First-principles data

orthorhombic NaAlF4 in Cmcm was studied in r2SCAN, where its crystallographic density Dx equals 2.95 g cm⁻³, its formation energy with respect to competing phases equals 2 meV per atom and its cohesive energy per atom equals 4.98 eV/atom. cubic Tm3InO in Pm-3m was studied in r²SCAN+rVV10, where its crystallographic density Dx equals 10.57 g cm⁻³, its formation energy with respect to competing phases equals 23 meV per atom and its density of states at the Fermi level equals 0.56 per eV per atom. tetragonal PbBi2Nb2O9 was studied in r2SCAN, where its crystallographic density Dx equals 8.38 g cm⁻³, its formation energy with respect to competing phases equals 29 meV per atom and its cohesive energy per atom equals 5.40 eV/atom. rhombohedral MgMnSe2 in R-3m was studied in r2SCAN, where its crystallographic density Dx equals 4.83 g cm⁻³, its formation energy with respect to competing phases equals 37 meV per atom and its cohesive energy per atom equals 3.67 eV/atom. Sc2BiSe in P63/mmc was studied in r2SCAN, where its crystallographic density Dx equals 6.65 g cm⁻³, its cohesive energy per atom equals 4.53 eV/atom and its density of states at the Fermi level equals 0.643 per eV per atom. Within r2SCAN, Ho3GaO6 in Cmc21 is found to have a crystallographic density Dx of 8.46 g cm⁻³ and a formation energy with respect to competing phases of 0 meV per atom. Within r²SCAN+rVV10, orthorhombic Sr2SnSe4 in Ama2 is found to have a crystallographic density Dx of 4.81 g cm⁻³, a formation energy with respect to competing phases of 13 meV per atom and a cohesive energy per atom of 4.14 eV/atom. tetragonal ScPt6Sn in P4/mmm was studied in r2SCAN, where its crystallographic density Dx equals 17.28 g cm⁻³, its formation energy with respect to competing phases equals -3 meV per atom, its cohesive energy per atom equals 5.94 eV/atom and its density of states at the Fermi level equals 0.52 per eV per atom. hexagonal ScMgTl in P6_3/mmc was studied in r2SCAN, where its crystallographic density Dx equals 6.81 g cm⁻³, its formation energy with respect to competing phases equals -37 meV per atom, its cohesive energy per atom equals 2.91 eV/atom and its density of states at the Fermi level equals 0.17 per eV per atom. Within r2SCAN, tetragonal NiRhAs in P4/nmm is found to have a crystallographic density Dx of 10.01 g cm⁻³, a formation energy with respect to competing phases of -40 meV per atom, a cohesive energy per atom of 4.75 eV/atom and a density of states at the Fermi level of 0.14 per eV per atom. Experimentally, it has a density of 10.09 g/cm³ (zaccariniite, Cu2Sb type, synthetic, directly measured). orthorhombic Tb2Co2Ge in Cmmm was studied in r2SCAN, where its crystallographic density Dx equals 8.78 g cm⁻³, its formation energy with respect to competing phases equals 151 meV per atom and its density of states at the Fermi level equals 0.47 per eV per atom. rhombohedral CoTi3Se6 in R-3 was studied in r2SCAN, where its crystallographic density Dx equals 5.65 g cm⁻³, its formation energy with respect to competing phases equals 6 meV per atom, its cohesive energy per atom equals 4.55 eV/atom and its density of states at the Fermi level equals 0.43 per eV per atom.